Computed values

## m-HfO2 (111) slab in vacuum (P21/c, 5 cation layers), 5 H2O adsorbed on each surface per 49 Å² cell
PBEsol on r2SCAN+rVV10 geometries results
remark: not checked against measurements
relative energy (references: bulk monoclinic P21/c and free H2O, 0 K): -163.2 meV per cation

## m-ZrO2 (111) slab in vacuum (P21/c, 3 cation layers), 4 H2O adsorbed on each surface per 49 Å² cell
PBEsol on r2SCAN+rVV10 geometries results
remark: not checked against measurements
relative energy (references: bulk monoclinic P21/c and free H2O, 0 K): -120.2 meV per cation

## m-Hf0.5Zr0.5O2 (-111) slab in vacuum (P21/c, 5 cation layers), layered Hf/Zr ordering, 4 adsorbed H2O per face, 44 Å² surface cell
r2SCAN on r2SCAN+rVV10 geometries results
remark: not checked against measurements
relative energy (references: bulk monoclinic P21/c and free H2O, 0 K): -116.4 meV per cation